Calculated properties

Task: estimate the r2SCAN ΔSCF result for a N atom occupying an O lattice site adjacent to a F atom occupying an O lattice site in ordered Hf₀.₅Zr₀.₅O₂ (Pc, No. 7) (polar orthorhombic phase, Hf and Zr in alternate (001) planes, charge -2, on the O site with 2 Zr at 2.04 to 2.16 Å and 1 Hf at 2.13 Å and the O site with 2 Hf at 2.12 to 2.24 Å and 2 Zr at 2.15 to 2.26 Å, atom: Zr with 5 O at 2.11 to 2.29 Å, 1 N at 2.13 Å and 1 F at 2.23 Å, 2.1 Å from the defect) (remark: such values missed their lab check, which had only other elements).
Answer: Zr 3d BE shift vs. pristine crystal -1.69 eV, initial-state component of the zirconium 3d XPS chemical shift, referenced to the defect-free host -0.77 eV and screening contribution to the Zr 3d binding-energy shift with respect to the pristine crystal -0.92 eV

Task: estimate the r2SCAN ΔSCF on r2SCAN+rVV10 geometries result for a C atom (bonded to 3 F and C; C-F 1.34 to 1.35 Å, C-C 1.52 Å) of intact adsorbed hexafluoroacetylacetone (enol) on adsorbate-free Rh (111) facet (areal coverage of 1.01 per square nanometer) (remark: its lab check passed, but had no case like this).
Answer: C 1s BE (vs. EF, one-point calibration to experiment) 291.09 eV

Task: estimate the r2SCAN + Boltzmann transport with a constant mean free path result for SrPd₂Sb₂ (P4/nmm, No. 129) (r2SCAN-relaxed structure) (remark: this method missed its lab check; so anisotropic that a polycrystal's value can lie far from the mean).
Answer: apparent carrier concentration from the magnitude of the mean Hall coefficient at 295 K 4.44 ×10²² cm⁻³ and μ_Hall/ℓ (T = 295 K, MFP ℓ in nm) 0.750 cm²/(V s)

Q: What does transition-state theory on optB88-vdW//r2SCAN+rVV10 give for the reaction O-H* + Ru(EtCp)2 → O-Ru(EtCp)* + EtCpH (Ru(EtCp)2 = bis(ethylcyclopentadienyl)ruthenium) on amorphous TiO₂ film surface with an areal OH density of 4.1/nm² (10 Pa gas pressure, 1.46 nm² cell) (remark: not checked against measurements; one patch of a glass that a learned potential made)?
A: The Ea,des of the gaseous product at 250 °C (Arrhenius) is 1.43 eV and the log10(k_des/s⁻¹) of the gaseous product at 250 °C is 4.4.

Q: What does rev-vdW-DF2//r2SCAN+rVV10 give for the reaction C4H12NSi* + H2 → C4H13NSi + H* at a full inhibitor layer of bis(dimethylamino)dimethylsilane (bound by SiMe2(NMe2)2 → SiC4H12N* + C2H6N*; 1.3 per nm²) on bare W(110) (1.48 nm² cell) (remark: r2SCAN+rVV10 missed its lab check on layers' densities and losses)?
A: The reaction energy from the separated reactants to the separated products is 1.40 eV.

Q: What does HSE06-D3(BJ)//r2SCAN+rVV10 give for the reaction Zn(PEt3)* + 2 F* → Zn vacancy + ZnF2(PEt3)(g) at a top Zn atom (originally bonded to 4 F and 1 O) on fluorinated wurtzite ZnO (101̄0) surface with an F coverage of 11.9 nm⁻² (A = 1.34 nm² per surface cell) (remark: not checked against measurements; a state may be metastable; the surface is metastable, as it has a lower form)?
A: The desorption energy of the volatile etch product is 3.01 eV.

Q: What does rev-vdW-DF2 on r2SCAN+rVV10 geometries give for isolated Sr atom on substrate-free 1T-SnS₂ single layer with a cross-layer S vacancy pair on nearest-neighbour top and bottom sites (remark: not checked against measurements; may not be converged; a trap on the path costs more to leave)?
A: The through-sheet diffusion barrier from where the atom lands is 1.79 eV.

Task: estimate the LAK on r2SCAN geometries result for an O atom (bonded to 4 Zn; 3.16 Å from the defect) at an O vacancy holding one H (charge +1; as H on metal; the missing O was bonded to 1 Ga and 2 Zn; nearest metals Ga at 1.7 Å, Zn at 1.9 Å, Zn at 2.9 Å, Ga at 3.4 Å and Zn at 3.4 Å) in amorphous In-Ga-Zn-O (In:Ga:Zn = 1:1:4) (remark: such values missed their lab check; a learned potential made the glass).
Answer: ¹⁷O NMR quadrupolar coupling parameter C_Q 1.48 MHz

Q: What does r2SCAN+rVV10 on rescaled r2SCAN geometries give for F at a vacancy trap on the Ni sublattice of nickel monosilicide (Pnma, No. 62) (F in 2-fold Si coordination) (remark: not checked against measurements)?
A: The interstitial F–vacancy binding energy without zero-point correction (positive = attractive) is 1.90 eV and the zero-point-corrected vacancy binding energy E_bind of interstitial F (ZPE from r2SCAN, positive when binding is favorable) is 1.92 eV.

Q: What does r2SCAN+rVV10//rev-vdW-DF2 give for the reaction Ir(EtCp)(cod)* → Ir(cyclo[CCH2CH2CHCHCH2CH2CH])(EtCp)* + H* on Ir(111) precovered with 0.6 (EtCp) per nm² (1.61 nm² cell, cod: 1,5-cyclooctadiene) (remark: the same calculation in rev-vdW-DF2 missed its lab check on clean surfaces' barriers; any barrier to entering the layer is left out)?
A: The ETS − E(gas-phase reactant) is -1.09 eV.

Task: estimate the r2SCAN-D4//ωB97X-D3(BJ) result for electron-impact dissociative attachment of SiHFClBr gas forming SiHFBr and Cl⁻ (remark: not checked against measurements).
Answer: thermodynamic threshold (T = 0 K) 1.14 eV

Task: estimate the r²SCAN result for a Mn atom occupying a Hf lattice site in monoclinic hafnia (P2₁/c, No. 14) (N↑ − N↓ equivalent to 3 μB at q = 0 and 4 μB at q = -1) (remark: from an extrapolated curve; such barriers missed their lab check, and real ones can be far lower).
Answer: height of the crossing point above the initial-state minimum in the configuration coordinate diagram, electron capture at q = 0 0.60 eV